First-principles data

* Be2MgSe3 (#9): r²SCAN (remark: signs depend on the cell's orientation) Pockels coefficient r11 0.25 pm/V, Pockels coefficient r62 -0.16 pm/V, Pockels coefficient r42 0.09 pm/V, Pockels coefficient r51 0.08 pm/V
* PdCoV (#12): r2SCAN + SOC orbital magnetic moment of vanadium with spins along [0.28 0 1] -0.007 μ_B, orbital magnetic moment of cobalt with spins along [0.28 0 1] 0.058 μ_B, orbital magnetic moment of vanadium with spins along [1 0 −0.06] 0.005 μ_B, orbital magnetic moment of cobalt with spins along [1 0 −0.06] 0.054 μ_B
* SrP8N14 (#63), holes in the valence band: HSE06 + SOC peak thermoelectric power factor per relaxation time at room temperature 5.1 ×10¹⁰ W/(m K² s), peak thermoelectric power factor per relaxation time at 600 K 7.7 ×10¹⁰ W/(m K² s), peak thermoelectric power factor per relaxation time at 900 K 8.7 ×10¹⁰ W/(m K² s)
* scheelite-type WBaO4 (#88), Nb dopant on a W site, in the growth that favours it most: r2SCAN with HSE06 band edges ΔHf (EF = E_VBM + Eg/2) 0.59 eV
* Cu4MnSc5 (#123): r2SCAN + SOC Mn orbital moment for magnetization along the a axis 0.007 μ_B, Mn orbital moment for magnetization along the c axis 0.009 μ_B
* C2H3CuN4S (P21/c), holes: HSE06 + SOC (remark: The holes are so heavy that they may hop rather than move in bands, which the calculation assumes) peak thermoelectric power factor per relaxation time at room temperature 12 ×10¹⁰ W/(m K² s), peak thermoelectric power factor per relaxation time at 600 K 13 ×10¹⁰ W/(m K² s), peak thermoelectric power factor per relaxation time at 900 K 12 ×10¹⁰ W/(m K² s)
* BiAgCs2Cl6 double perovskite, on the r2SCAN+rVV10 structure: evGW0 computed minimum vertical gap between the valence and conduction bands 4.95 eV
* Pt3Rh2Ni3 (#71): r2SCAN + SOC Rh orbital moment for magnetization along the a axis 0.060 μ_B, m_orb(Rh) for M ∥ b 0.058 μ_B
* Sn3Ba2O8 (#12), antisite Ba on the Sn sublattice, site 4h at 0 0.26 0.5: r2SCAN with HSE06 band edges (remark: further charges may be stable) luminescence band width at room temperature for capture of an electron by the defect with charge -1 0.67 eV
* AgAu2SnTe4 (I-42m), 197Au Mössbauer spectrum: r2SCAN+rVV10 Au quadrupole splitting -0.11 mm/s, zz component of the Au electric-field-gradient tensor in its principal axis system -0.99 ×10²¹ V/m², η of the EFG at Au 0.00
* Li3NaSiO4 (#88), vacancy on the O sublattice, site 16f at 0.1 0.41 0.45: r2SCAN with HSE06 band edges (remark: further charges may be stable) E_ZPL (electron capture, initial charge +1) 3.29 eV, configuration-coordinate crossing-point barrier for electron capture by the +1 charge state 0.54 eV, PL peak position for radiative electron capture by the +1 charge state 1.79 eV
* HfS2 (#194): r2SCAN + SOC (remark: The undoped crystal's own electrons and holes change the coefficient by 10 μV/K or more up to 10¹⁸ per cm³ at 900 K, and the second set's often at heavier doping and lower temperature too. Those values hang on the gap, and on giving electrons and holes the same relaxation time. r2SCAN usually makes a gap too narrow. HSE06 gives these bands a gap of 1.82 eV) undoped a-axis Seebeck coefficient at 600 K -454 μV K⁻¹, Seebeck coefficient Sc of the undoped material at 600 K 480 μV K⁻¹
* Ir2Ni8Ge (#12): r2SCAN + SOC orbital magnetic moment of iridium with spins along [0.72 0 1] 0.063 μ_B, orbital magnetic moment of iridium with spins along [−0.18 0 1] 0.087 μ_B
* Al2Ag2Te3Se (#5): r2SCAN+rVV10 square root of the a-axis mean-square displacement of Ag at 298 K 0.176 angstrom, rms displacement u_rms of Ag along [010] at T = 298 K 0.170 angstrom, Ag c-axis RMS displacement at 298 K 0.177 angstrom, square root of the a-axis mean-square displacement of Al at 298 K 0.114 angstrom, rms displacement u_rms of Al along [010] at T = 298 K 0.119 angstrom, Al c-axis RMS displacement at 298 K 0.118 angstrom
* Sn4Ga2Mn6Hf (#191): r2SCAN + SOC Hf orbital moment for magnetization along the c axis -0.052 μ_B, Mn orbital moment for magnetization along the c axis 0.017 μ_B, Ga orbital moment for magnetization along the c axis 0.001 μ_B, Hf orbital moment for magnetization along the a axis -0.048 μ_B, Mn orbital moment for magnetization along the a axis 0.021 μ_B, Ga orbital moment for magnetization along the a axis -0.004 μ_B
* AuNaTe (#194): r2SCAN+rVV10 zz component of the Au electric-field-gradient tensor in its principal axis system 32.9 ×10²¹ V/m², η of the EFG at Au 0.00
* Ag3PTe4 (Pmn21), holes: r2SCAN + SOC (remark: The undoped crystal's own electrons and holes change the coefficient by 10 μV/K or more up to 10¹⁸ per cm³ at 300 K, up to 10¹⁹ at 600 K and up to 10²⁰ at 900 K, and the second set's often at heavier doping and lower temperature too. Those values hang on the gap, and on giving electrons and holes the same relaxation time. r2SCAN usually makes a gap too narrow. HSE06 gives these bands a gap of 0.52 eV) thermoelectric power at 900 K and a carrier density of 1e+18 cm⁻³ 9 μV K⁻¹
* Pt6FeTa2 (#12): r²SCAN η of the EFG at Ta 0.61
* TiZrPb2O6 (#160), Co interstitial: r2SCAN with HSE06 band edges (remark: further charges may be stable) luminescence band width at room temperature for capture of an electron by the defect with charge +3 0.56 eV
* TaPu3Li3S8 (#166): HSE computed minimum vertical gap between the valence and conduction bands 0.85 eV
* ordered Hg0.2Cd0.8O (#87): r²SCAN zz component of the Hg electric-field-gradient tensor in its principal axis system -6.33 ×10²¹ V/m², η of the EFG at Hg 0.00, absolute value of eQV_zz/h at the mercury nucleus 59.3 MHz, maximum mercury nuclear quadrupole resonance (NQR) frequency 29.6 MHz
* NiCu2Rb2Cl6 (#2): r2SCAN+U+rVV10 electron effective mass 35.00 mₑ
* Ru6Ca4O19 (#197): r²SCAN √⟨u²⟩ per Cartesian component for Ca at 0 K 0.055 angstrom, √⟨u²⟩ per Cartesian component for Ru at 0 K 0.032 angstrom, √⟨u²⟩ per Cartesian component for O at 0 K 0.057 angstrom
* AuLa4N2 (#63): r²SCAN ΔE_hull 94 meV atom⁻¹, Fermi-level density of states 0.69 per eV per atom, γ_band 11.41 mJ/(mol K²)